| Formula | Symmetry | System | Functional | Remark | Calculated Eg [eV] |
|---|---|---|---|---|---|
| TeSeO6 | R32 | 2 + 2 superlattice | DFT-PBEsol | - | 0.95 |
| CuGa3Bi2Te2 | P-4m2 | - | DFT-HSE06 | - | 0.00 |
| AlB3N4 | Cm | +1.6% [100] uniaxial strain, lateral dimensions fixed | GFN1-xTB (tight binding) | doubtful: it relaxed to a cell whose proportions differ from the given one's by over 8% | 0.24 |
| B2PAs | P-4m2 | -2.4% uniaxial strain along [100] | DFT (LDA) | - | 0.68 |